Computed values

## free-standing TiO2(110) thin film (rutile, P42/mnm, 6 cation layers), 2×1 cell, bare, 2 Al on Ti sites and 1 O vacancy per 38 Å² cell, dopants in the outermost cation layer
one-shot HSE06 on r2SCAN+rVV10 orbitals and geometries results
remark: the same calculation in r2SCAN+rVV10 missed its lab check
E_seg (referenced to the film center, negative if favorable): -0.077 eV per Al